First-principles data

ordered Ge₂.₅Si₀.₅N₄ [I-4, tetragonal], neutral missing Ge atom (v(Ge)) (site 1 of 2), 28-site supercell by DFT (PBE) (remark: doubtful) => maximum local spin moment 0.487 Bohr magnetons
tapiolite FeTa₂O₆ by HSE06 hybrid DFT => maximum local spin moment 3.695 Bohr magnetons [lab value: ordered moment 4.08 μB (for Fe)]